non-polar orthorhombic HfO2 (space group Pbcn) co-doped with 6.25 cat.% Al and 6.25 cat.% Nb, Hf28Al2Nb2O64 SQS supercell, one configuration, matched to the polar phase's (001) plane at -2% biaxial strain, own lowest-energy orientation / r²SCAN+rVV10 (remark: not checked against measurements) / shortest pseudocubic lattice parameter: 4.879 angstrom / intermediate-length cell edge in the pseudocubic setting: 5.130 angstrom / pseudocubic long-axis length: 5.669 angstrom
F-covered amorphous SiO2 (4.1 F atoms/nm²), etch step (*O)3SiF + Cl(g) → (*O)2SiClF + *O• (Cl• breaking the Si-O back bond, from the Si side), site with one Si atom initially bonded to one F (1.56 Å) and three O (1.61, 1.62, 1.63 Å), 1.45 nm² surface cell / transition-state theory on r²SCAN+rVV10 (remark: this method missed its lab check on barriers; one patch of a glass that a learned potential made; one site of one small amorphous model; semilocal DFT tends to lower or remove radicals' barriers; the surface is metastable, as it has a lower form) / log10 of the unimolecular rate constant in s⁻¹ at 25 °C, adsorbed state to transition state: -7.0 / log10 of the unimolecular rate constant in s⁻¹ at 250 °C, adsorbed state to transition state: 1.2 / log10 of the unimolecular rate constant in s⁻¹ at 600 °C, adsorbed state to transition state: 5.6
heavily doped SiGe (F-43m) with 3.12% substitution of Si by V ([V] = 7.3×10²⁰ cm⁻³), ordered alloy supercell, periodic charge-neutral doping, pristine r2SCAN lattice constants, SOC not included / HSE06 on r²SCAN geometries (remark: this method missed its lab check) / optical effective mass of holes m*_opt: 0.436 mₑ / Drude plasma frequency: 1.52 eV
ZrO2(-111) (monoclinic, fluorinated surface, 18.0 F/nm²), reaction Zr(C2H5)3* + F* + Zn(C2H5)2(g) → Zr(C2H5)4* + ZnF(C2H5)(g) at a top Zr atom (originally bonded to 6 F; already out on the surface, 6.4 Å from its lattice site), rebuilt surface geometry, in-plane cell area 1.33 nm² / rev-vdW-DF2//r²SCAN+rVV10 (remark: not checked against measurements; includes a rearrangement of the surface; the surface has many rebuilt forms, and lower ones may exist; the surface is metastable, as it has a lower form) / ligand-uptake reaction energy: 1.69 eV
hexagonal lanthanum sesquioxide (No. 164), Co_La, charge 0, spin 2, about Cs symmetry, nucleus: O with 1 Co at 1.95 Å and 3 La at 2.48 to 2.53 Å, 1.95 Å from the atom with the most spin / DD-PBE0 on HSE06 geometries / isotropic part of the ¹⁷O hyperfine tensor: -10.9 MHz / electron–nuclear dipolar coupling constant T for ¹⁷O (A∥ = A_iso + 2T): 3.17 MHz / electric quadrupole interaction constant eQV_zz/h of O-17: -2.74 MHz / site spin magnetisation (Voronoi-cell integration): 0.146 electrons
theta-aluminum(III) oxide, N_O-Hf_Al pair, charge -1, spin 1/2, on the Al site with 6 O at a mean 1.93 Å and the O site with 4 Al at a mean 1.93 Å, about Cs symmetry, nucleus: Al with 6 O at 1.83 to 2.02 Å, 4.44 Å from the atom with the most spin / HSE06 (remark: the isotropic part lacks core polarization) / isotropic ²⁷Al HFCC: 39.0 MHz / axial part b of the aluminum-27 hyperfine interaction (A∥ = A_iso + 2b): 1.68 MHz
monoclinic hafnium(IV) oxide (No. 14), S_O-C_O pair, lowest formation energy configuration for each q / HSE06 (remark: the supercell may bias an open shell's anisotropy; not checked against measurements) / lowest eigenvalue of the elastic dipole tensor in charge state +1, with the Fermi level at the VBM (positive for lattice expansion): 3.2 eV / median eigenvalue of P_ij for q = +1 and E_F = E_v (positive = lattice expansion): 11.7 eV / largest principal elastic dipole component, q = +1, Fermi level referenced to and set at the VBM (positive sign for lattice dilation): 16.7 eV
BN (F-43m), vacancy of B, net spin 2 μB at charge +1 and 3 μB at charge 0, in a metastable form at charge +1 / r2SCAN (remark: may be a broken-symmetry spin state; one charge would lose its carrier to a band; such energies were too low in their lab check) / vertical emission energy for radiative electron capture at charge state +1: 4.98 eV
Nb_4 on Ru(0001) with 1 ML of H in fcc hollows, lowest-energy geometry found, no chemical reaction with the support / r²SCAN+rVV10 (remark: this method missed its lab check; a larger cell may hold a lower, longer shape; rests on an intact structure that is metastable against reacting with the surface) / binding energy per atom relative to isolated adatoms (positive = bound): 0.10 eV / dissociation energy for loss of one atom as an isolated adatom: 0.50 eV / E_form per atom (vs. bulk metal): 1.45 eV / per-atom atomisation energy of the adsorbed cluster into gas-phase atoms, leaving the clean slab: 5.31 eV / binding energy relative to separate adsorbed clusters of 2 and 2 atoms (positive if bound): 1.31 eV
insertion SnCl4(g) + SiHCl(g) → Sn(SiHCl2)Cl3(g) / CCSD(T)//ωB97X-D3(BJ) / reaction enthalpy ΔH_r (298 K): -229.3 kJ mol⁻¹
a free-standing (010) film of 6 cation layers cut from polar orthorhombic (Pca21) ZrO2, polar axis c, with 4 H2O taken up on each face per 27 Å² cell / HSE06 on r²SCAN+rVV10 geometries (remark: not checked against measurements) / energy with respect to the bulk monoclinic (P21/c) phase and isolated H2O at 0 K: -121.6 meV per cation
amorphous indium-zinc oxide (2:1 In:Zn), O atom (bonded to 3 In and 1 Zn; 3.47 Å from the defect) at an O vacancy (charge +2; the missing O was bonded to 2 In and 1 Zn; nearest metals Zn at 1.5 Å, In at 2.1 Å, Zn at 2.7 Å, In at 2.9 Å and Zn at 3.1 Å) / HSE06 on r²SCAN geometries (remark: such values missed their lab check; a learned potential made the glass; the sign means little, as η is near 1) / ¹⁷O quadrupole coupling C_Q (eQV_zz/h): 2.74 MHz
reaction RhCl3* → RhCl2* + Cl* on Si-terminated MnP-type RhSi(011) (axes b < a < c) precovered with 7.6 Cl per nm², in-plane cell area 1.58 nm² / RPBE//rev-vdW-DF2 (remark: the layer rearranges into a higher form than its reference, and a lower one may exist; any barrier to entering the layer is left out) / transition-state energy relative to the gas-phase reactant: 0.48 eV
Sn segregant at the coincidence interface between Ir(111) and β-Si3N4(0001), most compressed Ir site, solute density 1/1.60 nm⁻², coincidence cell 25:3, twist 30°, ε(Si3N4) = 3.2%, 3.2% / r2SCAN (remark: not checked against measurements; an idealized interface, with no sites tried inside the Si3N4) / solute binding energy relative to a substitutional site in bulk Ir, negative if bound: 0.83 eV
an O vacancy near the interface of SiO2 on the polar faces of Al0.25Ga0.75N, 3.6 Å into the amorphous SiO2 from interface 1, the metal face, (0001), of Al0.25Ga0.75N against SiO2, at a site bonded to 2 Si / HSE06 (remark: one site in one model; shallow levels aren't counted) / lowest-energy charge state with the Fermi level at the Al0.25Ga0.75N valence band edge: 2 e / lowest-energy charge state with the Fermi level at the Al0.25Ga0.75N CBM: 0.00 e
inward diffusive transport of H at the mixed Al–Ru termination of RuAl(110), most weakly bound H of a 10.5 atoms/nm² adlayer (8 per cell), others left on the surface, from its most stable surface site to the most stable site up to 2.15 Å deep, no tunneling / BEEF-vdW + harmonic transition-state theory on rescaled rev-vdW-DF2 geometries and vibrations (remark: not checked against measurements) / decadic logarithm of the 200 °C rate coefficient in s⁻¹: 1.8 / decadic logarithm of the 300 °C rate coefficient in s⁻¹: 3.8 / decadic logarithm of the 400 °C rate coefficient in s⁻¹: 5.2